DFT results

Sc$_{2}$GaAl$_{3}$N$_{6}$ (#12) | DFT (PBE) | computed band gap: 1.72 eV